Calculated properties

## tetragonal HfO₂ (P42/nmc), in-plane cell vectors of the polar phase's (101) plane scaled by -1% biaxial strain, own orientation of lowest energy
r²SCAN+rVV10 results
Q_Bader(Hf), mean: 2.74 e
Q_Bader(O), mean: -1.37 e

## antipolar o-phase of Hf₀.₅Zr₀.₅O₂ with space group P 2_1/b 2_1/c 2_1/a (Pbca), in-plane lattice fixed to the polar phase's (001) plane at -3% biaxial strain, most stable orientation of this phase, one Hf₁₆Zr₁₆O₆₄ special quasirandom structure
r²SCAN+rVV10 results
Q_Bader(Hf), mean: 2.73 e
Q_Bader(Zr), mean: 2.69 e
Q_Bader(O), mean: -1.35 e

## monoclinic (P21/c) Hf0.5Zr0.5O2 with uncompensated vacancies on 1.56% of the O sites, clamped to the polar phase's (001) plane at 0% biaxial strain, in its own lowest orientation, one quasi-random Hf16Zr16O63 cell
r²SCAN+rVV10 results
Q_Bader(Hf), mean: 2.72 e
Q_Bader(Zr), mean: 2.60 e
Q_Bader(O), mean: -1.35 e